Fe6Mn2Co [R-3] by DFT-PBEsol → magnetic moment per atom 1.9 μ_B/atom
intermetallic Ca$_5$Pd$_4$Ag [No. 123], (110) slab, 5.0 Å slab by DFT (r2SCAN) → surface energy 0.7 J m⁻²
Zr$_{10}$Ga$_3$Sb$_3$ (zirconium gallium antimonide) [No. 189], neutral Zr-site vacancy (8-fold site), 32-atom supercell, elemental reference states by hybrid DFT (HSE06) (remark: doubtful: it includes the strain energy of another functional's geometry) → defect formation enthalpy ΔH$_f$ 2.4 eV
intermetallic Fe$_2$Pd$_5$ [No. 15], (001) slab, 3.5 Å slab by DFT (r2SCAN) → workfunction 4.3 eV
ordered Zr$_{0.5}$Ti$_{0.5}$Pd [No. 123] by r²SCAN-L → DOS near E$_F$ (about ±0.2 eV) 0.889 states/eV per atom, average Fermi velocity 3.765 10⁵ m/s
InGa$_5$AlSb$_7$ (indium gallium aluminum antimonide) [No. 8], neutral Sb-site vacancy (site 7 of 7), 28-atom simulation cell by DFT (r2SCAN) → mean outward NN displacement Δr around the defect -0.374 Å, largest host-atom relaxation distance 0.962 Å
TaMn$_2$B$_4$ (tantalum manganese boride) [No. 71], (010) slab, 4.7 Å slab by DFT (r2SCAN) → magnetic moment per atom 0.6 μ_B/atom
PtPd$_3$Se$_8$ (platinum palladium selenide) [No. 12], neutral Pd-site vacancy (site 1 of 2), 36-atom simulation cell by r²SCAN+rVV10 → mean outward NN displacement Δr around the defect 0.139 Å, largest host-atom relaxation distance 0.375 Å
intermetallic NbRh$_8$ [No. 139] by HISS → DOS near E$_F$ (about ±0.2 eV) 0.604 states/eV per atom
Au5Ga2Sn2 [P-1] by r²SCAN+SOC (remark: doubtful: it includes the strain energy of another functional's geometry) → formation energy -0.1 eV atom⁻¹
intermetallic HfAuAg [No. 129], (100) slab, 8.6 Å slab by TM → workfunction 3.8 eV
TlSe-type thallium monosulfide, (101) slab, 5.1 Å slab by DFT-PBEsol → electron affinity χ 3.6 eV
intermetallic NbW$_3$Mo$_2$ [No. 123], Hf atom occupying a W lattice site (next to 8 W), site fraction 1/12 by DFT-PBEsol → substitution energy 0.0 eV
intermetallic Zr$_2$Sn [No. 139], (101) slab, 13.8 Å slab by hybrid DFT (HSE06) → DOS near E$_F$ (about ±0.2 eV) 0.360 states/eV per atom
Pd$_3$Te$_8$ (palladium telluride) [No. 148] by DFT-PBEsol → DOS near E$_F$ (about ±0.4 eV) 0.510 states/eV per atom
ordered WAl$_{0.5}$In$_{0.5}$O$_4$ [No. 47] by PET-OMAD-S (machine-learned potential) → polycrystalline shear modulus in the Voigt-Reuss-Hill approximation 78.03 GPa, Young's modulus E in the Hill approximation 208.3 GPa, highest Γ-point phonon frequency of the simulation cell 776.9 cm^-1, ν$_{VRH}$ 0.335, polycrystalline longitudinal sound velocity 6.312 km/s, polycrystalline transverse sound velocity 3.146 km/s
Pd9CuSn2 [P4/mmm] by r²SCAN+SOC → DOS near E$_F$ (about ±0.4 eV) 0.736 states/eV per atom
intermetallic SrPt$_6$Ga$_4$ [No. 187] by rVV10 → DOS near E$_F$ (about ±0.4 eV) 0.366 states/eV per atom
intermetallic IrRh$_2$Al$_8$ [No. 1], neutral Al-site vacancy (site 4 of 8), 33-atom simulation cell by AM05 → DOS near E$_F$ (about ±0.4 eV) 0.350 states/eV per atom
Fe$_3$As (iron arsenide) [No. 194], (0001) slab, 10.5 Å slab by HSE03 (remark: doubtful: it includes the strain energy of another functional's geometry) → surface energy 1.2 J m⁻²
ZrPdSi (zirconium palladium silicide) [No. 62], Bi atom occupying a Zr lattice site, site fraction 1/8 by PET-OMat-S (machine-learned potential) → substitution energy 3.6 eV
ordered Hf$_{2.5}$Ti$_{0.5}$CN$_2$ [No. 164] by hybrid DFT (HSE06) → DOS near E$_F$ (about ±0.4 eV) 0.211 states/eV per atom
Au$_2$SiTe$_4$ [No. 121], (101) slab, 10.4 Å slab by DFT (r2SCAN) → ⟨d$_{NN}$⟩ 2.562 Å, separation of the film's two opposite outermost atomic planes 9.354 Å, minimum distance between any two atoms 2.490 Å
intermetallic Mn$_3$Fe$_4$ [No. 146], Pt atom occupying a Fe lattice site (site 2 of 2), site fraction 1/20 by DFT-PBEsol (remark: doubtful: two programs disagree under PBEsol) → DOS near E$_F$ (about ±0.4 eV) 1.307 states/eV per atom, spin polarization near the Fermi level 17.87 %, total spin moment m$_s$ of the cell 43.42 Bohr magnetons
Nb$_2$Hf$_4$C$_3$N$_3$ [No. 10] by r²SCAN+SOC → DOS near E$_F$ (about ±0.4 eV) 0.267 states/eV per atom
VNiP (vanadium nickel phosphide) [No. 189], Ag atom occupying a Ni lattice site, site fraction 1/9 by rev-vdW-DF2 (remark: doubtful: it includes the strain energy of another functional's geometry) → substitution energy 2.9 eV
NbMoGe$_4$ (niobium molybdenum germanide) [No. 12], Re atom occupying a Mo lattice site, site fraction 1/6 by PET-OMat-S (machine-learned potential) → substitution energy 0.5 eV
SrMgGe (strontium magnesium germanide) [No. 62], (100) slab, 3.9 Å slab by SCAN (remark: doubtful) → workfunction 3.0 eV
Zr$_2$TiN$_2$ (zirconium titanium nitride) [No. 12] by DFT (r2SCAN) → average distance d$_{avg}$ from Zr to the 4 nearest atoms 2.295 Å
eta2-CuAl [No. 12], Ga atom occupying a Cu lattice site (site 2 of 3), doped with 20% gallium by DFT (r2SCAN) → a 11.96 Å, length of lattice vector b 4.061 Å, cell parameter along the c axis 7.174 Å, average distance from the dopant site to its 11 nearest neighbors 2.682 Å, atomic volume change ΔΩ/Ω$_0$ 5.508 %
CsVCl6 [F-43m], (110) surface, 17.7 Å film by DFT (LDA) → ionisation energy 7.1 eV
Sc$_3$SiSe, (100)-oriented film, film thickness ~15 Å, plane indexed on the ordered lattice, Fe replacing the outermost Sc atoms by DFT-PBEsol → workfunction 4.5 eV